Compound & Symmetry & Case & Theory & Remark & Result \\
\hline
ordered Pt$_{3}$Ge$_{1.5}$Si$_{0.5}$ & Amm2 & - & r2SCAN & - & density of electronic states g(E) within roughly 0.2 eV on either side of the Fermi level 0.386 states/eV per atom \\
(110)-oriented PdSc$_{3}$O surface & Cmcm & 6.4 Å thick layer & r2SCAN & - & density of electronic states g(E) within roughly 0.2 eV on either side of the Fermi level 0.768 states/eV per atom \\
(11$\bar{2}$0)-oriented Cu$_{7}$Ag$_{2}$ surface & R$\bar{3}$ & 9.1 Å thick layer & r²SCAN-L & doubtful & density of electronic states g(E) within roughly 0.2 eV on either side of the Fermi level 0.326 states/eV per atom \\
Y2Cr2C3 & C2/m & - & HSE06 & - & density of electronic states g(E) within roughly 0.2 eV on either side of the Fermi level 0.431 states/eV per atom \\
(100)-oriented RhLaNP surface & P4/nmm & 5.8 Å thick layer & r2SCAN & - & density of electronic states g(E) within roughly 0.2 eV on either side of the Fermi level 0.508 states/eV per atom \\
Y3PtZn3Si2 & P-62m & (10-10) surface, 5.9 Å film & r2SCAN & doubtful & density of electronic states g(E) within roughly 0.2 eV on either side of the Fermi level 0.436 states/eV per atom \\
bct tin & I4/mmm & - & LDA & - & density of electronic states g(E) within roughly 0.2 eV on either side of the Fermi level 0.532 states/eV per atom; ⟨v$_{F}$⟩ 15.01 10⁵ m/s \\
SrCuNiP2 & I-4m2 & (100) surface, 6.0 Å film & HSE06 & doubtful & density of electronic states g(E) within roughly 0.2 eV on either side of the Fermi level 0.396 states/eV per atom \\
(010)-oriented TiSiGe surface & Fdd2 & 6.5 Å thick layer & r2SCAN & - & density of electronic states g(E) within roughly 0.2 eV on either side of the Fermi level 0.940 states/eV per atom \\
InV$_{2}$ & I4/mmm & - & HSE06 & - & density of electronic states g(E) within roughly 0.2 eV on either side of the Fermi level 0.447 states/eV per atom; ⟨v$_{F}$⟩ 5.391 10⁵ m/s \\
(10$\bar{1}$1)-oriented Ir$_{3}$Hf$_{2}$Y$_{2}$ surface & R$\bar{3}$m & 11.7 Å thick layer & r2SCAN & - & density of electronic states g(E) within roughly 0.2 eV on either side of the Fermi level 0.565 states/eV per atom \\
AlGa$_{2}$Ni$_{2}$ & - & (11$\bar{2}$0) slab, about 8 Å thick, orientation given in the ordered crystal's axes, with indium in place of the outermost aluminum & r2SCAN & - & density of electronic states g(E) within roughly 0.2 eV on either side of the Fermi level 0.406 states/eV per atom \\
K$_{2}$NaCdF$_{6}$ & I4/m, no. 87 & (1 0 0) face, 6.0 Å slab & HSE06 & doubtful: the average over energy may be far from the value at the Fermi level itself, and can even change the other way & density of electronic states g(E) within roughly 0.2 eV on either side of the Fermi level 0.854 states/eV per atom \\
Zn$_{2}$Ni$_{3}$Ti & P4/mmm & - & LDA & - & density of electronic states g(E) within roughly 0.2 eV on either side of the Fermi level 0.686 states/eV per atom \\
GaIrSrBa & R3m & - & HSE06 & - & density of electronic states g(E) within roughly 0.2 eV on either side of the Fermi level 0.656 states/eV per atom; ⟨v$_{F}$⟩ 3.317 10⁵ m/s \\
(001)-oriented InCuAu surface & I4/mmm & 20.4 Å thick layer & PBEsol & doubtful & density of electronic states g(E) within roughly 0.2 eV on either side of the Fermi level 0.329 states/eV per atom \\
CrTa$_{2}$S$_{5}$Se & Cm & 2D sheet, 1-layer & rVV10 & - & density of electronic states g(E) within roughly 0.2 eV on either side of the Fermi level 0.473 states/eV per atom; spin polarization P close to the Fermi level -95.61 %; maximum local spin moment 1.744 μ_B \\
(110)-oriented PtLa surface & Fm$\bar{3}$m & 16.8 Å thick layer & r²SCAN+SOC & - & density of electronic states g(E) within roughly 0.2 eV on either side of the Fermi level 0.586 states/eV per atom \\
Al$_{4}$AuPd & - & (101) slab, ~14 Å slab cut parallel to {111} of the cubic parent structure, with In occupying the outermost Al sites & optB86b-vdW & - & density of electronic states g(E) within roughly 0.2 eV on either side of the Fermi level 0.389 states/eV per atom \\
Mg3Rh2Zn4 & C2/m & (001) surface, 7.7 Å film & optB88-vdW & - & density of electronic states g(E) within roughly 0.2 eV on either side of the Fermi level 0.393 states/eV per atom \\
(100)-oriented Ag$_{2}$Ca$_{3}$ surface & P4/mbm & 8.0 Å thick layer & r2SCAN & doubtful & density of electronic states g(E) within roughly 0.2 eV on either side of the Fermi level 0.831 states/eV per atom \\
CoZrHfSi$_{2}$ & I$\bar{4}$m2 & - & HSE06 & - & density of electronic states g(E) within roughly 0.2 eV on either side of the Fermi level 0.433 states/eV per atom; spin polarization P close to the Fermi level 39.72 %; maximum local spin moment 1.822 μ_B \\
(100)-oriented Mo$_{4}$W$_{4}$Ta surface & I4/mmm & 9.5 Å thick layer & HSE06 & doubtful & density of electronic states g(E) within roughly 0.2 eV on either side of the Fermi level 0.549 states/eV per atom \\
(10$\bar{1}$0)-oriented AlCo$_{2}$Si$_{2}$ surface & P$\bar{3}$m1 & 10.1 Å thick layer & LDA & - & density of electronic states g(E) within roughly 0.2 eV on either side of the Fermi level 0.511 states/eV per atom \\